Computed values

We ran r²SCAN on interstitial chlorine in Rh₂Si (Pnma) (remark: not checked against measurements; a host atom left its site as it relaxed) and found that its formation energy relative to that of Cl's most stable site (extreme Rh-rich limit, where a native defect costs no energy) is 4.05 eV, its formation energy relative to that of Cl's most stable site (extreme Si-rich limit, where a native defect costs no energy) is 3.13 eV and its formation energy relative to that of Cl's most stable site (chemical potentials midway between their two extremes) is 2.65 eV.
When the reaction HfI4 → HfI3* + I* at a full inhibitor layer of ethanol (bound by EtOH → C2H5O* + ½ H2; 5.7 per nm²), less one molecule per cell, on bare Ru(0001) (1.57 nm² cell) is calculated with optB88-vdW//r²SCAN+rVV10 (remark: not checked against measurements; the inhibitors move aside, over an unknown barrier; the top may be a constrained point on the way into the layer), the transition-state energy (relative to the separated reactants) is -0.65 eV and the shift of the transition-state energy by the inhibitor (inhibited less uninhibited surface, each at its best site) is 3.99 eV.
We ran PBEsol ΔSCF on r²SCAN+rVV10 geometries on an N atom (in C3CoNO4; bonded to O and Co, and to Si of the surface) of reacted Co(CO)3(NO) (inserted into a surface Si-Si bond) on Si(100)-(2×1) with two H atoms per dimer, one at each end (coverage 0.85 per nm²) (remark: not checked against measurements; other products may be lower; less sure, as electrons probably drifted into a level that the hole pulls down) and found that its core-level N 1s binding-energy shift (relative to N bonded to O and Co in gaseous Co(CO)3(NO)) is -5.06 eV.
When interstitial N (1.3 Å outside the electrode's outer plane; nearest its centre are N at 0.0 Å, Al at 1.9 Å and Mo at 2.0 Å) in a stack of amorphous Al₂O₃ layer between (110)-oriented molybdenum electrodes with an additional 6.2 oxygen atoms per square nanometre is calculated with PBEsol on r²SCAN geometries (remark: atoms' shifts narrowly missed their lab check; one small model of the interface; the stack has a lower, rebuilt form; includes a wider rearrangement of the stack), the initial-state Al 2p binding-energy shift caused by the defect (one atom 1.9 Å from the defect's centre) is -0.66 eV, the initial-state Mo 3d binding-energy shift caused by the defect (one atom 2.0 Å from the defect's centre, the lower in value of 2 sorts there) is -0.06 eV, the initial-state Mo 3d binding-energy shift caused by the defect (one atom 2.0 Å from the defect's centre, the higher in value of 2 sorts there) is 0.21 eV, the initial-state Mo 3d binding-energy shift caused by the defect (one atom 2.1 Å from the defect's centre) is 0.45 eV, the initial-state O 1s binding-energy shift caused by the defect (one atom 2.5 Å from the defect's centre) is -0.41 eV and the initial-state O 1s binding-energy shift caused by the defect (one atom 2.8 Å from the defect's centre, the lower in value of 2 sorts there) is -0.66 eV.
We ran one-shot HSE06 on r²SCAN+rVV10 orbitals and geometries on an unsupported 8-cation-layer (111) slab cleaved from ferroelectric o-Hf₀.₅Zr₀.₅O₂ (Pca21) (polar axis c, Hf and Zr in alternate planes, with 4 × (O replaced by 2 F) on each face per 45 Å² cell) (remark: not checked against measurements; includes the effect of the field from its faces' net charge) and found that its excess energy per surface area (mean of both faces, relative to the crystal and free HF and H2O at 0 K) is -0.697 J/m², its energy relative to the bulk monoclinic (P21/c) phase and free HF and H2O at 0 K is -57.2 meV per cation and its energy change from the bare film (per O replaced by 2 F, taking up HF and giving off H2O, negative if favorable) is -1.466 eV.
When a Si atom (bonded to 4 Si at 2.39 to 2.56 Å; 1.4 Å from the defect's centre; 1.0 Å into the Si from the interface) at an O vacancy (charge 0; 0.2 Å into the amorphous SiO2 from the interface) in a stack of SiO2 on Si(001) (model 2) is calculated with r²SCAN ΔSCF on HSE06 geometries (remark: atoms' shifts narrowly missed their lab check; one small model of the interface; the frozen core made Si's shifts 12% too large in test molecules), the core-level Si 2p binding-energy shift (relative to the same atom without the defect) is -0.73 eV.
When a free-standing (111) film of 8 cation layers cut from polar orthorhombic (Pca21) HfO2 (polar axis c, with 4 H2O taken up on each face and 1 × (H⁺ taken off on the positive face and H⁺ added on the negative face) per 45 Å² cell) is calculated with r²SCAN+rVV10 (remark: not checked against measurements; some molecules are loosely bound and turn easily; sensitive to the arrangement of H), the vacuum level at the polarization's positive face minus that at its negative face is 1.19 eV and the change in ionisation energy from the bare film (from the bulk band edge, mean of both faces) is -1.68 eV.
We ran transition-state theory with Eckart tunneling on ωB97M-V//ωB97X-D3(BJ) on the gas-phase abstraction reaction of GeH₄ with CH₃ to give GeH₃ and CH₄ and found that its log10 of the rate constant in cm³ molecule⁻¹ s⁻¹ (100 °C, high-pressure limit) is -14.2, its log10 of the rate constant in cm³ molecule⁻¹ s⁻¹ (200 °C, high-pressure limit) is -13.5, its log10 of the rate constant in cm³ molecule⁻¹ s⁻¹ (300 °C, high-pressure limit) is -13.0 and its log10 of the rate constant in cm³ molecule⁻¹ s⁻¹ (400 °C, high-pressure limit) is -12.6.
We ran HSE06 ΔSCF on r²SCAN geometries on a hydrogen–silicon defect pair (Hᵢ–Si_{As}) in zinc-blende gallium arsenide (F-43m) (charge 0, atom: Si with 1 H at 1.53 Å and 3 Ga at 2.38 Å, part of the defect) (remark: such values missed their lab check; one k-point can split like atoms by about 0.3 eV; the frozen core may make Si's shifts 10 to 20% too large) and found that its core-level Si 2p binding-energy shift (relative to Si on Ga's site at charge +1) is -2.09 eV.
When the gas-phase reaction [LiH]2 → 2 LiH is calculated with PBE0-D3(BJ) (remark: not checked against measurements), the dissociation enthalpy at 298 K is 200.6 kJ/mol and the reaction entropy at 298 K and 1 bar is 125 J/(mol K).
When an O atom (bonded to 3 In; 3.42 Å from the defect) at interstitial H (charge +1; as a hydroxyl; nearest metals Ga at 2.4 Å, In at 2.6 Å, In at 2.9 Å, In at 3.1 Å and In at 3.3 Å) in amorphous multicomponent oxide with In, Ga and Zn cations in a mole ratio of 10:1:1 is calculated with LAK on r²SCAN geometries (remark: such values missed their lab check; a learned potential made the glass; includes a lasting rearrangement of the glass), the quadrupole coupling C_Q of ¹⁷O is 2.08 MHz.
We ran transition-state theory on optB88-vdW//r²SCAN+rVV10 on the reaction HfCpCl3 → HfCl3* + C5H5* (HfCpCl3 = trichloro(cyclopentadienyl)hafnium) on Pt(111) (clean surface) (1.07 nm² cell, gas at 10 Pa) (remark: r2SCAN+rVV10 missed its lab check on sticking probabilities; a lower path may exist; its electronic state is in doubt; the saddle covers only part of the step; with estimated vibrations) and found that its log10 of the net rate per site in s⁻¹, ignoring competing reactions (150 °C) is 4.0, its log10 of the net rate per site in s⁻¹, ignoring competing reactions (250 °C) is 4.1, its log10 of the net rate per site in s⁻¹, ignoring competing reactions (350 °C) is 3.8 and its log10 of the net rate per site in s⁻¹, ignoring competing reactions (450 °C) is 3.2.